Computed values

When PbGe$_5$Si$_2$ (No. 25) is calculated with PET-OMat-S (machine-learned potential), the formation energy is 0.13 eV atom⁻¹.
When ZrVCSi (P-3m1) is calculated with r2SCAN, the formation energy is -0.65 eV atom⁻¹.
We ran rev-vdW-DF2 on Ge$_6$Se$_2$Te$_3$S (No. 5) and found that its formation energy is -0.25 eV atom⁻¹.
We ran SevenNet-0 (machine-learned potential) on TaMoC2 (R3m) and found that its formation energy is -0.26 eV atom⁻¹.
When In$_4$As$_3$Bi (No. 215) is calculated with LDA, the formation energy is -0.12 eV atom⁻¹.
When Ti$_4$PtS$_5$Se$_5$ (No. 156) is calculated with rVV10, the formation energy is -1.08 eV atom⁻¹.
When TaMoRu4Rh2 (#123) is calculated with LDA, the formation energy is -0.22 eV atom⁻¹.
We ran PET-MAD-S 1.6 (machine-learned potential) on BaYF$_5$ (No. 123) and found that its formation energy is -4.40 eV atom⁻¹.
When Mg2AuCu (P4/mmm) is calculated with HSE06 (remark: doubtful: it includes the strain energy of another functional's geometry), the formation energy is -0.35 eV atom⁻¹.
When Mg$_2$ZrZn$_6$ (No. 191) is calculated with PBEsol, the formation energy is -0.16 eV atom⁻¹.
We ran WC on WCo4Al3 (I4/mmm) (remark: doubtful: it includes the strain energy of another functional's geometry) and found that its formation energy is -0.43 eV atom⁻¹.
When Zr$_2$AuP (No. 38) is calculated with HSE06, the formation energy is -0.94 eV atom⁻¹.
We ran PBEsol on CaIn$_4$Sb$_2$ (No. 12) and found that its formation energy is -0.23 eV atom⁻¹.
We ran r2SCAN on CsTl$_2$I$_3$ (No. 164) and found that its formation energy is -1.21 eV atom⁻¹.
We ran optB86b-vdW on Y$_2$Sc$_2$AlN$_5$ (No. 160) (remark: doubtful: it includes the strain energy of another functional's geometry) and found that its formation energy is -1.82 eV atom⁻¹.
We ran MS0 on Ti$_4$CO (No. 10) and found that its formation energy is -1.31 eV atom⁻¹.
We ran HSE06 on CaLaPd (I4mm) (remark: doubtful: it includes the strain energy of another functional's geometry) and found that its formation energy is -0.55 eV atom⁻¹.
When MoNi$_2$Al (No. 123) is calculated with vdW-DF-C09 (remark: doubtful: it includes the strain energy of another functional's geometry), the formation energy is -0.33 eV atom⁻¹.
When Hg3Sb2I2 (P-1) is calculated with rVV10 (remark: doubtful: it relaxed to a cell whose proportions differ from the given one's by over 8%), the formation energy is -0.24 eV atom⁻¹.
We ran LDA on HfGe (No. 63) (remark: doubtful: it includes the strain energy of another functional's geometry) and found that its formation energy is -0.72 eV atom⁻¹.
When RbAg$_2$AuS$_2$ (No. 12) is calculated with PET-OMat-S (machine-learned potential), the formation energy is -0.49 eV atom⁻¹.
When BeCuGaTe3 (Cm) is calculated with HSE06, the formation energy is -0.43 eV atom⁻¹.
When MgGeO$_2$ (No. 186) is calculated with r2SCAN (remark: doubtful: it includes the strain energy of another functional's geometry), the formation energy is -1.70 eV atom⁻¹.
When MgCdZn$_2$Te$_4$ (No. 115) is calculated with PET-OMat-S (machine-learned potential), the formation energy is -0.56 eV atom⁻¹.
When BaTl$_2$Te$_4$ (No. 125) is calculated with r2SCAN, the formation energy is -0.72 eV atom⁻¹.
We ran rVV10 on Bi4S3OCl4 (P3m1) and found that its formation energy is -0.88 eV atom⁻¹.
We ran optB88-vdW on CdRhPdZn (No. 216) and found that its formation energy is -0.32 eV atom⁻¹.
We ran optB88-vdW on Y$_3$Zr (No. 25) and found that its formation energy is 0.07 eV atom⁻¹.
When BaCaSb2N2 (P-4m2) is calculated with MS-PBEl, the formation energy is -0.23 eV atom⁻¹.
When Ca$_2$AgAl$_7$ (No. 115) is calculated with HSE06 (remark: doubtful: it includes the strain energy of another functional's geometry), the formation energy is -0.25 eV atom⁻¹.
When ZrTiMoPd (No. 216) is calculated with r2SCAN+D3(BJ)-ATM, the formation energy is -0.35 eV atom⁻¹.
When Ta$_2$AgGa$_5$ (No. 123) is calculated with r2SCAN, the formation energy is 0.01 eV atom⁻¹.